Computed values

chalcopyrite BeGeP₂ by r2SCAN meta-GGA => lattice thermal conductivity in its best direction at 300 K by the Boltzmann equation in r2SCAN 69.89 W/(m K)
ZnInAlS₄ (#82) by r2SCAN meta-GGA => lattice thermal conductivity in its best direction at 300 K by the Boltzmann equation in r2SCAN 11.12 W/(m K)
Cu₂HgSiTeS₃ (#8) by r2SCAN meta-GGA => lattice thermal conductivity in its best direction at 300 K by the Boltzmann equation in r2SCAN 1.10 W/(m K)
Cd₄TeSeS₂ (#121) by r2SCAN meta-GGA => lattice thermal conductivity in its best direction at 300 K by the Boltzmann equation in r2SCAN 5.36 W/(m K)
ZnAlAsS (#160) by r2SCAN meta-GGA => lattice thermal conductivity in its best direction at 300 K by the Boltzmann equation in r2SCAN 17.56 W/(m K), rise in the lattice thermal conductivity in r2SCAN at 300 K with one isotope of each element 3.14 %
rocksaline MgMoN₂ by r2SCAN meta-GGA => lattice thermal conductivity in its best direction at 300 K by the Boltzmann equation in r2SCAN 67.24 W/(m K)
RhTe₆Cl₃ (#167) by r2SCAN+rVV10 => lattice thermal conductivity in its best direction at 300 K by the Boltzmann equation in r2SCAN 2.94 W/(m K)
Ba3NbAs3O (Pnma) by r2SCAN+rVV10 => lattice thermal conductivity in its best direction at 300 K by the Boltzmann equation in r2SCAN 2.80 W/(m K)
Zn₅SeS₄ (#119) by r2SCAN meta-GGA => lattice thermal conductivity in its best direction at 300 K by the Boltzmann equation in r2SCAN 19.74 W/(m K), rise in the lattice thermal conductivity in r2SCAN at 300 K with one isotope of each element 5.0 %
LiPmTe2 (P3m1), temperature: 300 by r2SCAN meta-GGA => lattice thermal conductivity in its best direction at 300 K by the Boltzmann equation in r2SCAN 4.94 W/(m K), mean lattice thermal conductivity with one isotope of each element at 300 K by the Boltzmann equation in r2SCAN 4.19 W/(m K), share of the heat-carrying phonons' scattering that is by four-phonon collisions at 300 K by the Boltzmann equation in r2SCAN 12.9 %, free path beyond which half of the heat is carried at 300 K by the Boltzmann equation in r2SCAN 56.9 nm, lattice thermal conductivity along a at 300 K by the Boltzmann equation in r2SCAN 4.94 W/(m K), lattice thermal conductivity along b at 300 K by the Boltzmann equation in r2SCAN 4.94 W/(m K)
Ba₂BiInSe₅ (#36) by r2SCAN+rVV10 => lattice thermal conductivity in its best direction at 300 K by the Boltzmann equation in r2SCAN 2.14 W/(m K)
La3GaSe6 (Cmc21) by r2SCAN+rVV10 => lattice thermal conductivity in its best direction at 300 K by the Boltzmann equation in r2SCAN 2.35 W/(m K)